[DFT (r2SCAN)] YPdAl3 (P21/m): unscreened intraband plasma energy = 4.53 eV, lowest principal unscreened plasma frequency = 3.07 eV, lowest plasmon energy = 15.01 eV, localised surface plasmon Q factor (−ε1/ε2) for 633 nm light = 0.03, absorptance averaged over the solar spectrum in the opaque limit = 40 %, luminous transmittance of a 10 nm thick film = 23 %